DFT results

We ran LDA on Bi substituting for Sb in InAlPSb (space group P3m1) (5.56% Bi) and found that its electronic density of states near the Fermi level (within about 0.4 eV) is 0.132 states/eV per atom. When rhombohedral HgZn2S3 (space group R3m) is calculated with HSE06, the computed energy band gap is 1.75 eV. We ran HSE06 on magnesium-site gold (Au_Mg) in orthorhombic Li2MgBr4 (space group Cmmm) (1 of 8 replaced) and found that its computed largest Eg near the Fermi energy is 3.007 eV, its computed HOMO-LUMO gap is 1.276 eV, its cell spin magnetic moment is 1 Bohr magnetons and its maximum spin magnetic moment on a single atom is 0.421 Bohr magnetons. When rhombohedral Ta2RuCoSi2 (space group R-3m) is calculated with PET-OMat-S (machine-learned potential), the stiffness matrix element C44 is 100.1 GPa and the Hill-averaged Poisson ratio is 0.337. We ran WC on a (110)-oriented cubic PdNiSb surface (space group F-43m) (6.2 Å thin film) and found that its electronic density of states near the Fermi level (within about 0.2 eV) is 0.870 states/eV per atom. We ran SevenNet-0 (machine-learned potential) on a (001)-oriented orthorhombic HfCoGe surface (space group Pnma) (3.6 Å thin film) and found that its γ_surf is 2.06 J/m^2. We ran HSE06 on cadmium-site zinc (Zn_Cd) in hexagonal cadmium selenide (1 of 18 replaced) and found that its computed largest Eg near the Fermi energy is 1.595 eV and its computed HOMO-LUMO gap is 1.595 eV. Experiment gives undoped CdSe (P63mc) a band gap of 1.7 eV (300 K). We ran MACE-MPA-0 (machine-learned potential) on rhombohedral KAlC2O6 (space group R-3) and found that its G_Hill is 32.79 GPa, its isotropic Young's modulus in the Voigt–Reuss–Hill (VRH) scheme is 82.60 GPa, its stiffness matrix element C11 is 174.2 GPa, its stiffness matrix element C12 is 31.66 GPa, its stiffness matrix element C13 is 35.11 GPa and its stiffness matrix element C33 is 50.26 GPa. When LaScH2I4 (space group C2/m) is calculated with LDA (remark: doubtful: it includes the strain energy of another functional's geometry), the mixing energy relative to LaHI2 and ScHI2 in the P63/mmc structure is 35.32 meV/atom. We ran vdW-DF2 on CuFeCoSnGe (space group Pmma) and found that its volume is 15.8 Å³ per atom. When a (101)-oriented tetragonal ZrTiAg surface (space group P4/nmm) (9.7 Å thin film) is calculated with SevenNet-l3i5 (machine-learned potential), the γ_surf is 1.31 J/m^2. We ran r2SCAN on orthorhombic SrCuFeCoF8 (space group Cmm2) and found that its net spin moment is 0.67 Bohr magnetons per atom.